Simulation summary

DFT (r2SCAN) predicts that hydrogen at an interstitial site in tetragonal Co2P2Tb (space group I4/mmm) (remark: 4f moments left out) has a binding energy (BE) of one additional H atom of -0.89 eV, a volume change on inserting one H atom of 3.5 Å³ and a change in the cell's net magnetic moment due to a single hydrogen interstitial of 0.02 μB. DFT (r2SCAN) gives tetragonal CuPdRhSn (space group I-4m2) a density of 10.89 g/cm³, a cohesive energy per atom of 4.55 eV atom⁻¹ and a total DOS at the Fermi energy of 0.266 per eV per atom.